First-principles data

Calculations on AgCrCuF6 [C2/c] with r²SCAN+U yield a heat of formation of -2.22 eV/atom.
With DFT-r2SCAN, we obtain for Ti2NiZn [P4mm] a heat of formation of -0.29 eV/atom.
With DFT-r2SCAN, we obtain for BaYF5 [P4/mmm] a heat of formation of -4.36 eV/atom.
With DFT-r2SCAN, we obtain for Ga12La2Pd [P4/nbm] a heat of formation of -0.50 eV/atom.
With DFT-r2SCAN, we obtain for F6GePu [Fm-3m] a heat of formation of -3.11 eV/atom.
Calculations on C16H15BrN2O [P-1] with r²SCAN+rVV10 yield a heat of formation of -0.09 eV/atom.
With r²SCAN+U+rVV10, we obtain for CaCs2I6Mn [P-3m1] a heat of formation of -1.54 eV/atom.
Calculations on Au2Se4SiSr [I222] with r²SCAN+rVV10 yield a heat of formation of -0.78 eV/atom.
With r²SCAN+rVV10, we obtain for Cu2K2Te5 [Cmcm] a heat of formation of -0.51 eV/atom.
With DFT-r2SCAN, we obtain for Li2Na2PaSe4 [C2/m] a heat of formation of -1.49 eV/atom.
With DFT-r2SCAN, we obtain for schreibersite (Fe2NiP) a heat of formation of -0.32 eV/atom.
With DFT-r2SCAN, we obtain for KO4TlU [I4mm] a heat of formation of -2.56 eV/atom.
Calculations on In2Se6Ta3 [R32] with DFT-r2SCAN yield a heat of formation of -0.80 eV/atom.
With DFT-r2SCAN, we obtain for PbPtNpO6 [P-31c] a heat of formation of -1.83 eV/atom.
Calculations on TaTi3 [Cmcm] with DFT-r2SCAN yield a heat of formation of 0.08 eV/atom.
Calculations on Cl5CuK2Sr [Cmc2_1] with r²SCAN+rVV10 yield a heat of formation of -2.11 eV/atom.
With r²SCAN+rVV10, we obtain for KIn3I8 [C2/m] a heat of formation of -0.74 eV/atom.
Calculations on BiLa3Pt8 [R3m] with DFT-r2SCAN yield a heat of formation of -0.96 eV/atom.
With DFT-r2SCAN, we obtain for CuGe2La2Pd [P-6m2] a heat of formation of -0.87 eV/atom.
With DFT-r2SCAN, we obtain for BaPd2Zn9 [I4_1/amd] a heat of formation of -0.35 eV/atom.
With DFT-r2SCAN, we obtain for Ca2Cu3Ge4Pt [P-4m2] a heat of formation of -0.48 eV/atom.
With DFT-r2SCAN, we obtain for K4O5Os [C2] a heat of formation of -1.55 eV/atom.
Calculations on Ca2Se4Si [P2_1/m] with r²SCAN+rVV10 yield a heat of formation of -1.50 eV/atom.
With DFT-r2SCAN, we obtain for AgCHf3 [Cmcm] a heat of formation of -0.48 eV/atom.